Simulation summary

## AlAu$_{4}$Ga$_{3}$La$_{2}$ (#21), Ag-on-Au substitution (AgAu) (site 2 of 3), 1 in every 12 substituted
r2SCAN results
remark: doubtful: it includes the strain energy of another functional's geometry
substitution energy: 0.63 eV